{"formula": "Ba2InGaO5", "sg": "Cmc21", "xc": "hybrid DFT (HSE06)", "calculated direct band gap [eV]": 3.75, "calculated energy gap including spin-orbit interaction [eV]": 3.71}
{"formula": "Cs2CeUSe6", "sg": "Fm-3m", "xc": "hybrid DFT (HSE06)", "calculated direct band gap [eV]": 0.80, "calculated energy gap including spin-orbit interaction [eV]": 0.49, "calculated spin-orbit-corrected direct band-gap energy [eV]": 0.49}
{"formula": "Nb3SeBr6Cl", "sg": "P3m1", "xc": "hybrid DFT (HSE06)", "calculated direct band gap [eV]": 1.56, "calculated energy gap including spin-orbit interaction [eV]": 1.56}
{"formula": "Ag3RuF7", "sg": "Cm", "xc": "hybrid DFT (HSE06)", "calculated direct band gap [eV]": 2.59, "calculated energy gap including spin-orbit interaction [eV]": 2.58}
{"formula": "MnP2O7", "sg": "P21/c", "xc": "hybrid DFT (HSE06)", "calculated direct band gap [eV]": 3.03}
{"formula": "Sr2CdP2", "sg": "Cmc21", "xc": "hybrid DFT (HSE06)", "calculated direct band gap [eV]": 1.66, "calculated energy gap including spin-orbit interaction [eV]": 1.66}
{"formula": "cesium hexachlorogermanate", "sg": "Fm-3m", "xc": "r²SCAN+rVV10", "calculated direct band gap [eV]": 2.52}
{"formula": "Ag3PtCl6F2", "sg": "C2/m", "xc": "hybrid DFT (HSE06)", "calculated direct band gap [eV]": 0.12}